{"formula": "Al substituting for Ni at the Σ7 (321)[-111] symmetric tilt grain boundary in CsCl-type NiAl", "case": "substituting on the most compressed Ni site, one antisite atom per 0.92 nm²", "xc": "DFT-r2SCAN", "remark": "not checked against measurements", "segregation energy from a substitutional site in bulk NiAl (negative if bound) [eV]": 0.15}
{"formula": "gas-phase ligand exchange between Pt(acac)2 and Zn(C2H5)2 to give Pt(C2H5)(acac) and Zn(C2H5)(acac)", "case": "acac: acetylacetonate", "xc": "transition-state theory with Eckart tunneling on ωB97M-V//ωB97X-D3(BJ)", "remark": "not checked against measurements", "log10 of the rate constant in cm³ molecule⁻¹ s⁻¹ (100 °C, high-pressure limit)": -26.3, "log10 of the rate constant in cm³ molecule⁻¹ s⁻¹ (200 °C, high-pressure limit)": -24.0, "log10 of the rate constant in cm³ molecule⁻¹ s⁻¹ (300 °C, high-pressure limit)": -22.5, "log10 of the rate constant in cm³ molecule⁻¹ s⁻¹ (400 °C, high-pressure limit)": -21.5}
{"formula": "zircon-type hafnium orthosilicate", "case": "vacancy–H complex (Vac_Hf–H_i), charge 0, spin 1/2, about C1 symmetry, nucleus: O with 1 Si at 1.61 Å and 2 Hf at 2.13 to 2.27 Å, 2.73 Å from the atom with the most spin", "xc": "DD-PBE0 on HSE06 geometries", "remark": "this charge is never the stable one; the sign means little, as η is near 1", "quadrupole coupling eQVzz/h of ¹⁷O [MHz]": -2.79}
{"formula": "CH2N adsorbed on Si-terminated tetragonal WSi2(112)", "xc": "rev-vdW-DF2", "remark": "this method missed its lab check", "formation energy (against CH4(g), NH3(g) and H2(g)) [eV]": 0.85}